Calculated properties

With r2SCAN+rVV10, we obtain for the reaction BCl3(g) → BCl2* + Cl* (dissociative adsorption) at the two atoms of one dimer (bare Si and bare Si) on otherwise Cl-terminated Si(001)-(2×1) (2.36 nm² surface cell) (remark: not checked against measurements) an initial-state adsorption energy ΔE_ads (negative if energetically favourable) of -0.32 eV and a relative energy of the product (non-interacting reactants taken as zero) of -2.28 eV.